Simulation summary

compound & case & functional & remark & result \\
\hline
oxygen interstitial solute in the (112)[1-10] symmetric tilt grain boundary of MoSi2 with the C11b structure & one solute per 0.82 nm² of boundary area & r²SCAN & not checked against measurements & Rice-Wang change in work of separation per solute atom, solute at its most stable site on either fracture surface (negative if embrittling) -2.76 eV; work of separation with solute minus that without, per area (solute at the most stable site of either fracture surface) -0.54 J/m²; ΔE_seg,surf vs interstitial site in bulk MoSi2, most stable site on either fracture surface, negative if bound -4.65 eV \\
interfacial Mn in the Ru(0001)/Ti-TiN(111) coincidence interface (Ti-terminated TiN) & 1.01 nm² of interface per solute atom, surface cell ratio 16:13, relative rotation 13.9°, residual TiN strain 0.3% / 0.3% & PBEsol & the same calculation in r2SCAN missed its lab check; an idealized interface, with no sites tried inside the TiN; the conductor would break within itself first & ΔW_sep per solute atom (Rice-Wang), solute on the Ru fracture surface, negative for embrittlement -0.05 eV \\
Co-doped (10-13)[1-210] symmetric tilt GB in hcp Ru & one solute per 0.67 nm² of boundary area & PBEsol & only its sign in r2SCAN was checked against measurements & Rice-Wang change in work of separation per solute atom, solute left in its as-cleaved position (negative if embrittling) -0.12 eV \\
bcc Mo Σ13 (510)[001] symmetric tilt grain boundary containing Ti & one solute per 0.76 nm² of boundary area & RPBE & only its sign in r2SCAN was checked against measurements & Rice-Wang change in work of separation per solute atom, solute at its most stable site on either fracture surface (negative if embrittling) -0.06 eV \\
Al substituting for Si at the (101) twin boundary in MnP-type NiSi & one solute atom per 1.01 nm² & r²SCAN & not checked against measurements; the fracture surfaces are metastable & Rice-Wang change in work of separation per solute atom, solute left in its as-cleaved position (negative if embrittling) 0.12 eV; W_sep(segregated) − W_sep(clean), as-cleaved solute position 0.02 J/m²; energy to transfer the solute from a substitutional site in bulk NiSi to the free-surface site where cleavage leaves it -0.02 eV \\
H-doped Σ9 (221)[1-10] symmetric tilt grain boundary of fcc Cu & one solute per 0.77 nm² of boundary area & RPBE & only its sign in r2SCAN was checked against measurements & Rice-Wang change in work of separation per solute atom, solute at its most stable site on either fracture surface (negative if embrittling) -0.53 eV \\
Cl at the coincidence interface of Mo(001) with TiN(001) & one solute atom per 0.79 nm², matched at 8:9 surface cells, rotated by 45°, TiN strained by -0.7% and -0.7% & RPBE & the same calculation in r2SCAN missed its lab check; an idealized interface, with no sites tried inside the TiN & ΔW_sep per solute atom (Rice-Wang), solute on the TiN fracture surface, negative for embrittlement -2.73 eV \\
S substituting for Cu at the metastable form of the Σ5 (310)[001] symmetric tilt grain boundary in θ-CuAl2 & one solute atom per 0.91 nm² & PBEsol & not checked against measurements & Rice-Wang change in work of separation per solute atom, solute left in its as-cleaved position (negative if embrittling) -0.82 eV \\
V at the coincidence interface of Cu(111) with β-Si3N4(0001) & one solute atom per 0.50 nm², matched at 9:1 surface cells, rotated by 0°, Si3N4 strained by -0.3% and -0.3% & PBEsol & the same calculation in r2SCAN missed its lab check; an idealized interface, with no sites tried inside the Si3N4; the fracture surfaces are metastable; the conductor would break within itself first; includes a transfer of charge that parted faces wouldn't have & ΔW_sep per solute atom (Rice-Wang), solute on the Si3N4 fracture surface, negative for embrittlement -0.72 eV \\
Te at the Σ5 (310)[001] symmetric tilt grain boundary in fcc Ag & one solute atom per 1.07 nm² & r²SCAN & only its sign was checked against measurements & Rice-Wang change in work of separation per solute atom, solute at its most stable site on either fracture surface (negative if embrittling) -1.19 eV; work of separation with solute minus that without, per area (solute at the most stable site of either fracture surface) -0.18 J/m² \\
N at the coincidence interface of Mo(110) with Ta-terminated WC-type TaN(0001) & one solute atom per 1.05 nm², matched at 15:14 surface cells, rotated by 0.4°, TaN strained by 1.4% and -0.7% & PBEsol & the same calculation in r2SCAN missed its lab check; an idealized interface, with no sites tried inside the TaN & ΔW_sep per solute atom (Rice-Wang), solute on the Mo fracture surface, negative for embrittlement -0.07 eV \\
P occupying Mo sites at the coincidence-lattice interface of tetragonal MoSi2(110) against Ti-terminated TiN(111) & 0.71 nm² of interface per solute atom, surface cell ratio 4:9, relative rotation 0.1°, residual TiN strain 0.9% / 0.6% & PBEsol & the same calculation in r2SCAN missed its lab check; an idealized interface, with no sites tried inside the TiN; the conductor would break within itself first & ΔW_sep per solute atom (Rice-Wang), solute on the TiN fracture surface, negative for embrittlement -2.24 eV \\
O at the coincidence interface of Cu(111) with O-terminated α-Al2O3(0001) & 0.72 nm² of interface per solute atom, surface cell ratio 13:4, relative rotation 13.9°, residual Al2O3 strain -4.2% / -4.2% & PBEsol & the same calculation in r2SCAN missed its lab check; an idealized interface, with no sites tried inside the Al2O3; the conductor would break within itself first; the fracture surfaces are metastable; the bare oxygen-rich face may have a lower form & ΔW_sep per solute atom (Rice-Wang), solute on the Cu fracture surface, negative for embrittlement -1.23 eV \\
S substituting for Al at the coincidence interface of Al-terminated θ-CuAl2(001) with two sheets of graphene & one solute in every 1.08 nm², 3:20 surface cells coincident, 15° twist, graphene lattice strained by 3.5% and -0.4% & r2SCAN+rVV10 & the same calculation in r2SCAN missed its lab check; an idealized interface, with no sites tried inside the graphene & Rice–Wang ΔW_sep per solute atom (solute on the graphene fracture surface, < 0 if embrittling) 4.26 eV; change in the work of separation per area (solute on the graphene fracture surface) 0.63 J/m² \\
S substituting for Si at the Σ9 (221)[1-10] symmetric tilt grain boundary in fluorite CoSi2 & one solute atom per 1.27 nm² & RPBE & not checked against measurements & Rice-Wang change in work of separation per solute atom, solute at its most stable site on either fracture surface (negative if embrittling) -1.16 eV \\
atomic oxygen at the coherent boundary between (111)-oriented Cu and two-layer h-BN & 0.66 nm² of interface per solute atom, surface cell ratio 1:1, relative rotation 0°, residual BN strain 0.7% / 0.7% & rev-vdW-DF2 & the same calculation in r2SCAN missed its lab check; an idealized interface, with no sites tried inside the BN; includes a transfer of charge that parted faces wouldn't have & ΔW_sep per solute atom (Rice-Wang), solute on the BN fracture surface, negative for embrittlement 2.84 eV \\
S-doped Σ9 (221)[1-10] symmetric tilt grain boundary of fcc Ir & one solute per 0.89 nm² of boundary area & r²SCAN & only its sign was checked against measurements & Rice-Wang change in work of separation per solute atom, solute at its most stable site on either fracture surface (negative if embrittling) -3.60 eV; work of separation with solute minus that without, per area (solute at the most stable site of either fracture surface) -0.65 J/m² \\
Ti at the coincidence boundary between Cu (111) and Ru (0001) & A = 0.72 nm² per solute, coincidence lattice of 13:12 surface meshes, azimuthal rotation 16.1°, Ru strained by -2.7% and -2.7% & r²SCAN & this method missed its lab check; an idealized interface, with no sites tried inside the Ru; the conductor would break within itself first & ΔW_sep per solute atom (Rice-Wang), solute on the Cu fracture surface, negative for embrittlement 0.84 eV; change in work of separation per unit area (solute on the Cu fracture surface) 0.19 J/m² \\
H-segregated Ru(0001)/wz-AlN(000-1) coincidence interface, N-terminated & 0.76 nm² of interface per solute atom, surface cell ratio 4:3, relative rotation 30°, residual AlN strain 0.5% / 0.5% & r²SCAN & this method missed its lab check; an idealized interface, with no sites tried inside the AlN & ΔW_sep per solute atom (Rice-Wang), solute on the Ru fracture surface, negative for embrittlement -0.89 eV; change in work of separation per unit area (solute on the Ru fracture surface) -0.19 J/m² \\
S substituting for Mo at the coincidence interface of tetragonal MoSi2(110) with β-Si3N4(0001) & one solute atom per 0.53 nm², matched at 3:1 surface cells, rotated by 29.9°, Si3N4 strained by 3.1% and 2.8% & RPBE & the same calculation in r2SCAN missed its lab check; an idealized interface, with no sites tried inside the Si3N4; the fracture surfaces are metastable & ΔW_sep per solute atom (Rice-Wang), solute on the MoSi2 fracture surface, negative for embrittlement -1.44 eV \\
interstitial oxygen at the coincidence-lattice interface between Si-terminated NiSi2(111) and Si-terminated 3C-SiC(111) & 1.13 nm² of interface per solute atom, surface cell ratio 9:13, relative rotation 13.9°, residual SiC strain 2.9% / 2.9% & PBEsol & the same calculation in r2SCAN missed its lab check; an idealized interface, with no sites tried inside the SiC; the conductor would break within itself first & ΔW_sep per solute atom (Rice-Wang), solute on the NiSi2 fracture surface, negative for embrittlement 0.60 eV \\
substitutional Mo on the Sc site at the Σ5 (210)[001] symmetric tilt grain boundary in L1₂-ordered Al3Sc & one solute per 1.12 nm² of boundary area & PBEsol & not checked against measurements & Rice-Wang change in work of separation per solute atom, solute at its most stable site on either fracture surface (negative if embrittling) -0.22 eV \\
O at the Cu(111)/C-terminated 3C-SiC(-1-1-1) coincidence interface & 0.72 nm² of interface per solute atom, surface cell ratio 13:9, relative rotation 13.9°, residual SiC strain -1.4% / -1.4% & PBEsol & the same calculation in r2SCAN missed its lab check; an idealized interface, with no sites tried inside the SiC & ΔW_sep per solute atom (Rice-Wang), solute on the Cu fracture surface, negative for embrittlement -0.87 eV \\
phosphorus at the coincidence-lattice interface of rhodium (111) with the nitrogen-terminated (0001) face of WC-type TaN & 1.00 nm² of interface per solute atom, surface cell ratio 16:13, relative rotation 13.9°, residual TaN strain 1.5% / 1.5% & RPBE & the same calculation in r2SCAN missed its lab check; an idealized interface, with no sites tried inside the TaN; the fracture surfaces are metastable & ΔW_sep per solute atom (Rice-Wang), solute on the Rh fracture surface, negative for embrittlement -0.71 eV \\